Calculated properties

stannite-type CZGeSe, lattice parameters set to Cu$_2$ZnSnSe$_4$ values
functional: r2SCAN
average nearest-neighbor distance: 2.455 Å
⟨d$_{NN}$⟩ (Ge site, 4-fold coordination): 2.453 Å

Li$_4$SrSb$_2$ (space group R$\bar{3}$m, no. 166), shear strain of +4.5% between the [1$\bar{1}$00] and [0001] directions
functional: HSE06
average nearest-neighbor distance: 2.848 Å
d$_{min}$(Sb–first shell): 2.721 Å
maximum first-shell Sb–neighbour separation r$_{max}$: 3.062 Å

Tl$_2$HSBr (space group P2$_1$/m, no. 11), uniaxial ε_[100] = +2%, ε$_⊥$ = 0
functional: r2SCAN
average nearest-neighbor distance: 2.404 Å
d$_{min}$(Tl–first shell): 3.096 Å
maximum first-shell Tl–neighbour separation r$_{max}$: 3.737 Å

EuY2O4I (space group P4/mmm), on the lattice of EuSb2O4I
functional: PBEsol
average nearest-neighbor distance: 2.342 Å
⟨d$_{NN}$⟩ (Y site, 4-fold coordination): 2.130 Å